First-principles data

Calculations on a (111) slab of NiCu₃ (~8 Å thick) with DFT-PBEsol yield a DOS within ~0.2 eV of EF of 0.503 states/eV per atom.
Calculations on a (101̄0) slab of diniobium carbide (Nb₂C) (thickness ≈ 8 Å, Ta substituted for the outermost Nb) with WC yield a DOS within ~0.2 eV of EF of 0.933 states/eV per atom.
With SCAN, we obtain for Al₂NiCo (No. 123) a DOS within ~0.2 eV of EF of 0.524 states/eV per atom and a mean carrier speed at the Fermi energy of 3.747 10⁵ m/s.
Calculations on the (100) surface of Ru3Co (Imm2) (8.0 Å film) with DFT-PBEsol yield a DOS within ~0.2 eV of EF of 1.410 states/eV per atom and a spin polarisation of the electronic states near the Fermi level of -7.56 %.
With DFT (LDA), we obtain for α-SnO (P4/nmm) a DOS within ~0.2 eV of EF of 0.050 states/eV per atom.
Calculations on FeB-type lanthanum monosilicide(010) (10.0 Å thick film) with DFT-r2SCAN yield a DOS within ~0.2 eV of EF of 0.765 states/eV per atom.
With DFT (LDA), we obtain for a (111)-oriented surface of iron (Fe) (No. 225) (7.9 Å thick film) (remark: doubtful) a DOS within ~0.2 eV of EF of 2.231 states/eV per atom.
With DFT-PBEsol, we obtain for L11 CuNi (remark: doubtful) a DOS within ~0.2 eV of EF of 0.845 states/eV per atom.
With DFT-PBEsol, we obtain for Ni₂Fe(001) (No. 10) (6.0 Å thick film) a DOS within ~0.2 eV of EF of 1.017 states/eV per atom, a spin polarisation of the electronic states near the Fermi level of -69.55 % and a largest local magnetic moment (spin contribution) of 2.847 Bohr magnetons.
Calculations on L11 CuPt (No. 166) with DFT-PBE yield a DOS within ~0.2 eV of EF of 0.414 states/eV per atom and a mean carrier speed at the Fermi energy of 7.558 10⁵ m/s.
With DFT-PBE, we obtain for the (110) surface of Co (Fm-3m) (3.7 Å film) a DOS within ~0.2 eV of EF of 1.501 states/eV per atom, a spin polarisation of the electronic states near the Fermi level of -79.70 % and a largest local magnetic moment (spin contribution) of 1.872 Bohr magnetons.
Calculations on a (110) film of HgMgS2 (about 11 Å thick ({100} on the underlying cubic axes), with Pb for the outermost Hg) with WC yield a DOS within ~0.2 eV of EF of 0.086 states/eV per atom.